KNa2VO4 (I-42m) by GGA-PBEsol -> bulk modulus B 44 GPa
Sr2SiO4 (P2_1/m) by GGA-PBEsol -> bulk modulus B 66 GPa
Sc3CoPd2Ag3Zn3 (Imm2) by PET-OMat-S (machine-learned potential) -> bulk modulus B 99 GPa
Ti4Ru (R-3m) by GGA-PBEsol -> bulk modulus B 151 GPa